Computed values

gas-phase reaction Rh(EtCp)(chd) → Rh(cyclo[CH2CHCHCHCHCH])(EtCp) + H, chd: 1,3-cyclohexadiene
functional: a collision-limit estimate on ωB97M(2)//PBE0-D3(BJ) with Lindemann falloff
remark: not checked against measurements
log10 of the upper limit to the rate constant in s⁻¹ at 300 °C in 100 Pa of N₂: -14.8

magnesium-doped cubic rocksalt Al₀.₇₅Sc₀.₂₅N (6.25% of cation sites) with a compensating nitrogen deficiency of 2.08% of the N sites, stress-free, one quasi-random Al33Sc12Mg3N47 cell
functional: DFT (PBEsol)
remark: the same calculation in r2SCAN+rVV10 missed its lab check
relative energy with respect to the wurtzite phase: 32.6 meV per formula unit